{"formula": "baddeleyite-type hafnium oxide", "case": "Fe substituting for Hf, charge 0, spin 2, about C1 symmetry, nucleus: O with 1 Fe at 1.82 Å and 2 Hf at 2.13 to 2.17 Å, 1.82 Å from the atom with the most spin", "xc": "hybrid DFT (HSE06)", "remark": "the ground state is unsure", "smallest-magnitude principal value of the ¹⁷O hyperfine tensor [MHz]": 2.05, "oxygen-17 hyperfine interaction tensor eigenvalue with the middle absolute value [MHz]": -8.59, "largest-magnitude principal value of the ¹⁷O hyperfine tensor [MHz]": -13.2, "core-polarization contribution to the ¹⁷O isotropic hyperfine coupling constant [MHz]": 1.58}